tetragonal (P42/nmc) Hf0.5Zr0.5O2 with Mg on 6.25% of the cation sites and W on 6.25% of the cation sites (stress-free, one quasi-random Hf14Zr14Mg2W2O64 cell) was studied in r²SCAN+rVV10 (remark: the tetragonal cell is distorted, and is tetragonal only on average), where its effective coordination number of W equals 5.1, its mean bond distance of W to its bonded neighbours equals 1.881 Å, its effective coordination number of O equals 3.1 and its mean bond distance of O to its bonded neighbours equals 2.100 Å.